Computed values

At the optB88-vdW//rev-vdW-DF2 level, Ru(cyclo[CH2CHCHCHCHCH])(cymene) adsorbed on Ru(0001) (cymene: p-cymene) (remark: the same calculation in rev-vdW-DF2 missed its lab check) shows a formation energy relative to Ru(s), CH$_4$(g) and H$_2$(g) of 12.34 eV.
According to PBEsol, LiNi$_2$P$_2$ in I4/mmm (r²SCAN geometry) has a G/A (ballistic) across (001) of 0.630 ×10¹⁵ S/m², a G/A (ballistic) across (100) of 0.688 ×10¹⁵ S/m², a G/A (ballistic) across (110) of 0.677 ×10¹⁵ S/m², a G/A (ballistic) across (101) of 0.680 ×10¹⁵ S/m² and a G/A (ballistic) across (111) of 0.671 ×10¹⁵ S/m².
According to r²SCAN+rVV10, Zn single atom + V_S(top) + V_S(bottom), nearest pair, in free-standing 1T-PtS$_2$ monolayer (remark: not checked against measurements; the empty opening is metastable) has an out-of-plane migration barrier through the layer, starting at the deepest site of 1.03 eV.
At the LAK + Boltzmann transport with a constant mean free path level, SrHgPb in P6$_3$mc (r²SCAN geometry) (remark: the same calculation in r2SCAN missed its lab check) shows an apparent carrier concentration from the magnitude of the mean Hall coefficient at 295 K of 0.0718 ×10²² cm⁻³ and a ratio of Hall mobility to mean free path (in nm) at 295 K of 8.07 cm²/Vs.
At the optB86b-vdW level, an α-In$_2$Se$_3$-type Ga$_2$Se$_3$ bilayer with AcBbA BcCaB stacking and the fourfold-coordinated cations of both layers next to the interface (stacking sequence read from the bottom up, capital letters denote anions) (remark: not checked against measurements) shows a valence-band maximum (VBM) vs. vacuum above the slab of -6.138 eV and a CB edge position vs. top vacuum level of -5.407 eV.
At the r²SCAN+rVV10 level, NH$_3$ adsorbed on a β-Si$_3$N$_4$(10$\bar{1}$0) surface terminated with 4.5 NH$_2$ nm⁻² and 4.5 NH nm⁻² (associative (non-dissociative) adsorption at 0.76 nm⁻²) shows an adsorbate net charge from Bader analysis of -0.01 e and a ΔE$_{vac}$ on adsorption of -0.02 eV.
At the ωB97M-V/SMD//B3LYP-D4 with no outer waters level, RuF₃(OH)₃²⁻ (aq) (octahedral, triplet) shows a q$_{IAO}$(Ru) of 1.77 e, an IAO atomic charge averaged over the F ligands of -0.72 e, a mean IAO charge of the hydroxo ligands of -0.54 e, an IAO partial charge of the most positively charged hydrogen atom of 0.384 e and an integrated spin density on Ru of 1.67.
At the r²SCAN+rVV10 level, NO adsorbed on bare amorphous InGaZnO4 (coverage 0.86 per nm², intact) (remark: one small patch, and a learned potential made the glass; a bond of the surface opens) shows a shortest bond length between an O atom of the adsorbate and an In atom of the surface of 2.19 Å, a shortest bond length between an O atom of the adsorbate and an Zn atom of the surface of 2.08 Å, a shortest bond length between an N atom of the adsorbate and an Ga atom of the surface of 2.03 Å, a shortest bond length between an N atom of the adsorbate and an O atom of the surface of 1.35 Å and a maximum change in N–O bond length upon adsorption of 0.177 Å.
According to r²SCAN, Ti-doped polar orthorhombic HfO$_2$ (Pca2₁) with Ti on 6.25% of cation sites ((001) film, -3% biaxial strain, Hf$_{30}$Ti$_2$O$_{64}$ SQS cell, homogeneous polarization switching with polar and spacer layers interchanged) (remark: the same calculation in r2SCAN+rVV10 missed its lab check; real films switch at far lower fields) has a theoretical intrinsic coercivity from the steepest slope of the polarization-reversal path, forward of 21.4 MV/cm and an E$_c$ (intrinsic, max. path slope, backward) of 21.4 MV/cm.
According to optB86b-vdW, a parallel bilayer of HfSe2 in AbC BcA stacking (sites lettered from the bottom, anions in capitals) (remark: not checked against measurements; sensitive to the choice of valence shells) has a stacking energy relative to AbC AbC of 31.56 meV per unit cell and a van der Waals gap (distance between facing atomic planes) of 3.198 Å.
At the harmonic transition-state theory on optB88-vdW//rev-vdW-DF2 level, the reaction Al(Me-amd)(CH3)* → Al(Me-amd)* + CH3* on Co(0001) (Me-amd: N,N'-dimethylacetamidinate) (remark: the same calculation in rev-vdW-DF2 missed its lab check on barriers) shows a log10(k$_1$/s⁻¹), forward step, T = 200 °C of -6.9, a log10(k$_1$/s⁻¹), forward step, T = 300 °C of -4.0, a log10(k$_1$/s⁻¹), forward step, T = 400 °C of -1.9 and a log10 of the backward rate constant in site⁻¹ s⁻¹ at 300 °C and unit coverages of -4.6.
At the r²SCAN level, a Ga atom (bonded to 5 O; 3.55 Å from the defect) at an O vacancy (charge 0; the missing O was bonded to 3 Ga; nearest metals Ga at 1.6 Å, Ga at 1.6 Å, Ga at 1.9 Å, Ga at 3.4 Å and Ga at 3.5 Å) in non-crystalline Ga$_2$O$_3$ (remark: not checked against measurements; a learned potential made the glass; with the core hole its sign may differ) shows a Ga 1s binding energy shift without final-state effects, relative to the Ga average in the defect-free film of 0.30 eV and an initial-state gallium 1s core-electron binding energy minus that of the same atom without the defect of 0.24 eV.
At the scalar-relativistic r²SCAN level, the In–Hf pair (neutral atoms, isolated) (ΔE = E$_{pair}$ − ΣE_atom, lowest electronic state identified) (remark: not checked against measurements; lacks spin-orbit coupling, which matters here) shows a V(r = 1.8 Å) of 9.806 eV, a V(r = 2 Å) of 3.732 eV, a V(r = 2.2 Å) of 0.789 eV, a V(r = 2.4 Å) of -0.633 eV and a V(r = 2.6 Å) of -1.309 eV.
According to r²SCAN with HSE06 band edges, the point defect $\mathrm{Sn_{Y}}$ in cubic yttria in Ia$\bar{3}$ (substitutional site 8a, coordination number 6 with O ligands, mean bond length at the site 2.28 Å) (remark: a charge may not be stable; the carriers may be the host's own; this method missed its lab check) has a minimum stable charge q$_{min}$ of -3 e.
According to ωB97M-V//ωB97X-D3(BJ), the gas-phase dissociative electron attachment e⁻ + Mo(NtBu)2Br2 → Mo(NtBu)Br2⁻ + NtBu (remark: not checked against measurements; the double hybrid and the other functionals disagree; a ground state's spin is unsure) has a thermodynamic threshold (T = 0 K) of 2.49 eV.
According to HSE06 (relaxed in HSE06), O interstitial in amorphous In-Ga-Zn-O (In:Ga:Zn = 2:1:3) (at a site where it rests at charge 0 as a peroxide ion, with O bonded to In at 2.15 Å, In at 2.27 Å, and O bonded to Zn at 1.93 Å, Zn at 2.07 Å) (remark: a learned potential made the glass; not checked against measurements, and a related check on crystals missed; the RPA puts such levels lower in energy; one site in one model) has a trap depth E$_c$ − E$_t$ (0/2-) of 0.56 eV.
According to transition-state theory on RPBE//r²SCAN+rVV10, the reaction H2(g) + F* → H* + HF(g) (exchange with a surface group; the two bonds swap partners) at a surface Si atom on fluorine-passivated silicon (001) surface with 2×1 periodicity (surface supercell of 2.36 nm²) (remark: not checked against measurements) has a decadic logarithm of the rate per available site in 1/s, from the gas phase over the barrier, at 1 Torr and 400 °C of -12.0, a decadic logarithm of the rate per available site in 1/s, from the gas phase over the barrier, at 1 Torr and 600 °C of -8.3, a decadic logarithm of the rate per available site in 1/s, from the gas phase over the barrier, at 1 Torr and 800 °C of -5.9 and a decadic logarithm of the rate per available site in 1/s, from the gas phase over the barrier, at 1 Torr and 1000 °C of -4.3.
According to r²SCAN+rVV10//rev-vdW-DF2, the CH$_3$OH* + F* → CH$_3$O* + HF* step on the (110) surface of Mo (remark: not checked against measurements) has a reaction energy relative to isolated adsorbed species, without coadsorbate interactions of 0.18 eV.
At the RPBE on r²SCAN geometries level, the point defect $\mathrm{Au_{Al}}$ in ruthenium aluminide (RuAl) in Pm$\bar{3}$m (remark: not checked against measurements) shows a dissolution energy of Au with elemental bulk Au and Al as reference states of 2.66 eV.
According to HSE06, the point defect $\mathrm{Fe_{Al}}$ in alpha-aluminum oxide (charge -1, spin 2, about C1 symmetry, nucleus: Fe with 6 O at 1.95 to 2.16 Å, part of the defect and with the most spin) (remark: transition-metal guests' couplings missed their lab check; the orbital term is left out, and may be large) has a principal component of the ⁵⁷Fe hyperfine tensor (smallest in absolute value) of -8.74 MHz, a ⁵⁷Fe principal HFCC (middle of the three by magnitude) of -25.4 MHz, a ⁵⁷Fe hyperfine A-tensor principal value (largest in magnitude) of -27.0 MHz and a core contribution to A$_{iso}$(⁵⁷Fe) of -30.7 MHz.
According to RPBE, a single Ru atom adsorbed on a pseudomorphic Pd bilayer on W(110) (remark: not checked against measurements; the adatom is metastable, as it's lower once it enters or rearranges the surface; the added element's arrangement is assumed) has an adatom migration barrier for hopping in the most favorable direction of 0.718 eV and an adatom–substrate atom exchange barrier of 0.668 eV.
According to r²SCAN on r²SCAN+rVV10 geometries, a rhombohedral HfO$_2$ (111) slab model (space group R3, No. 146, 8 cation layers, no substrate) (indexed with a = 5.1 Å, b = 5.1 Å, c = 5.1 Å, no adsorbates, positive and negative faces defined by the polarization of the unrelaxed slab) (remark: not checked against measurements) has a parent-crystal ΔE vs. bulk monoclinic (P21/c) of 203.7 meV per cation.
According to a collision-limit estimate on ωB97M(2)//PBE0-D3(BJ), the gas-phase reaction Co(MeCp)(chd) → Co(chd) + MeCp (chd: 1,3-cyclohexadiene) (remark: not checked against measurements; far from the other functionals; a ground state's spin is unsure) has an upper-limit estimate of log10(k$_∞$ / s⁻¹) at T = 200 °C of -47.5, an upper-limit estimate of log10(k$_∞$ / s⁻¹) at T = 300 °C of -35.5 and an upper-limit estimate of log10(k$_∞$ / s⁻¹) at T = 400 °C of -27.0.
At the HISS level, a-In-Zn-O (In:Zn = 1:3) containing an H_i defect (simulation cell of 153 atoms, sample ID 2) (remark: a learned potential made the glass; not checked against measurements) shows an E$_{CBM}$ − ε(+1/-1) for the lowest-energy site at each q (hydride only at q = -1) of -0.84 eV and a +1/-1 transition level depth below the conduction band edge, from the global-minimum site of each charge state of -0.60 eV.